Simulation summary

crystal  system  method  remark  E_th (thermochemical, 0 K) [eV]
O atom loss on electron ionization of gaseous V(O)H3 leaving a rearranged VH3⁺ cation and 2 free electrons  -  ωB97M-V//ωB97X-D3(BJ)  not checked against measurements; unsure, as CCSD(T) disagrees  12.67
gas-phase dissociative electron attachment e⁻ + MoCl3(NEt2) → MoCl3⁻ + NEt2  -  ωB97M-V//ωB97X-D3(BJ)  not checked against measurements  0.30
polar dissociation of an isolated AlH2(SiH3) molecule to AlH(SiH3)⁺ and H⁻ by electron impact  -  CCSD(T)//ωB97X-D3(BJ)  not checked against measurements  9.40
gas-phase dissociative electron attachment e⁻ + In(vinyl) → In⁻ + C2H3  -  CCSD(T)//ωB97X-D3(BJ)  not checked against measurements; an atom's spin-orbit lowering may be too small  2.28
gas-phase DEA reaction e⁻ + CuBr → Cu + Br⁻  -  CCSD(T)//ωB97X-D3(BJ)  not checked against measurements  0.02
reaction Mo(CO)(NH3)(g) + e⁻ → Mo(NH3)⁺(g) + CO(g) + 2e⁻  -  PBE0-D3(BJ)//ωB97X-D3(BJ)  not checked against measurements  6.92
gas-phase DEA reaction ReS3 + e⁻ → ReS2 + S⁻  -  ωB97M-V//ωB97X-D3(BJ)  not checked against measurements  2.64
the gas-phase dissociative ionization e⁻ + GeF2Cl2 → GeF2Cl⁺ + Cl + 2 e⁻  -  PBE0-D3(BJ)//ωB97X-D3(BJ)  not checked against measurements  13.31
the gas-phase dissociative electron attachment e⁻ + SbO(OH)2 → Sb(OH)2⁻ + O  -  ωB97M-V//ωB97X-D3(BJ)  not checked against measurements  2.19
the gas-phase dissociative electron attachment e⁻ + ZrF2Cl → ZrF2 + Cl⁻  -  ωB97M-V//ωB97X-D3(BJ)  not checked against measurements; a ground state's spin is unsure  1.81
polar dissociation of an isolated AlH3 molecule to AlH2⁺ and H⁻ by electron impact  -  r²SCAN-D4//ωB97X-D3(BJ)  not checked against measurements  10.02
CI2⁻ + Cl dissociation channel of electron attachment to an isolated CClI2 molecule  -  PBE0-D3(BJ)//ωB97X-D3(BJ)  not checked against measurements  0.99
gas-phase dissociative ionization e⁻ + SiCl3(NMe2) → SiCl3 + NMe2⁺ + 2 e⁻  -  CCSD(T)//ωB97X-D3(BJ)  not checked against measurements; a ground state's spin is unsure; the ion is taken intact, though it has a lower isomer  13.20
the gas-phase dissociative electron attachment e⁻ + Ni(iPr-amd) → Ni + iPr-amd⁻  iPr-amd: N,N'-diisopropylacetamidinato  PBE0-D3(BJ)//ωB97X-D3(BJ)  not checked against measurements  1.34
the gas-phase dissociative ionization e⁻ + BClBr2 → BClBr⁺ + Br + 2 e⁻  -  ωB97M-V//ωB97X-D3(BJ)  not checked against measurements  11.36
dissociative electron attachment to gas-phase W(CO)3 producing W(CO)2⁻ and CO  -  ωB97M-V//ωB97X-D3(BJ)  not checked against measurements; spin-contaminated  1.03
the gas-phase ion-pair formation e⁻ + AsH(vinyl) → AsH⁻ + C2H3⁺ + e⁻  -  CCSD(T)//ωB97X-D3(BJ)  not checked against measurements  10.54
gas-phase dissociative ionization e⁻ + AlH2Ph → AlH2 + Ph⁺ + 2 e⁻  -  PBE0-D3(BJ)//ωB97X-D3(BJ)  not checked against measurements  12.04
Si(NH2)2⁺ + H + 2e⁻ channel in electron ionization of gaseous SiH(NH2)2  -  CCSD(T)//ωB97X-D3(BJ)  not checked against measurements  9.96
polar dissociation of an isolated VOF molecule to VF⁺ and O⁻ by electron impact  -  ωB97M-V//ωB97X-D3(BJ)  not checked against measurements; unsure, as CCSD(T) disagrees  12.13
gas-phase dissociative ionization e⁻ + SnEt2Cl2 → SnEt2Cl⁺ + Cl + 2 e⁻  -  r²SCAN-D4//ωB97X-D3(BJ)  not checked against measurements  10.80
polar dissociation of an isolated SiF2(NH2) molecule to SiF(NH2)⁺ and F⁻ by electron impact  -  r²SCAN-D4//ωB97X-D3(BJ)  not checked against measurements  10.55
the gas-phase dissociative ionization e⁻ + SF5Br → SF4Br⁺ (as loosely held pieces) + F + 2 e⁻  -  ωB97M-V//ωB97X-D3(BJ)  not checked against measurements  12.71
the gas-phase dissociative ionization e⁻ + InMeEt → InMe⁺ + C2H5 + 2 e⁻  -  CCSD(T)//ωB97X-D3(BJ)  not checked against measurements  8.26
SeO(OH)⁻ + O dissociation channel of electron attachment to an isolated SeO2(OH) molecule  -  CCSD(T)//ωB97X-D3(BJ)  not checked against measurements  1.09
the gas-phase dissociative ionization e⁻ + C2HF5 → CF3CHF + F⁺ + 2 e⁻  parent molecule: pentafluoroethane  CCSD(T)//ωB97X-D3(BJ)  -  22.37
gas-phase dissociative electron attachment e⁻ + Ru(allyl)Cl(CO)3 → Ru(allyl)(CO)3⁻ + Cl  -  r²SCAN-D4//ωB97X-D3(BJ)  not checked against measurements  1.30
gas-phase dissociative ionization e⁻ + AlMe(NHtBu) → Al(NHtBu)⁺ + CH3 + 2 e⁻  -  CCSD(T)//ωB97X-D3(BJ)  not checked against measurements  9.53
WO2F⁻ + F dissociation channel of electron attachment to an isolated WO2F2 molecule  -  r²SCAN-D4//ωB97X-D3(BJ)  not checked against measurements  3.87
gas-phase dissociative ionization e⁻ + AsHMe → AsH + CH3⁺ + 2 e⁻  -  CCSD(T)//ωB97X-D3(BJ)  not checked against measurements  12.24
gas-phase dissociative electron attachment e⁻ + RuMeF → RuF + CH3⁻  -  r²SCAN-D4//ωB97X-D3(BJ)  not checked against measurements  2.68
the gas-phase dissociative electron attachment e⁻ + SnCl2(OH) → SnCl2⁻ + OH  -  r²SCAN-D4//ωB97X-D3(BJ)  not checked against measurements  0.29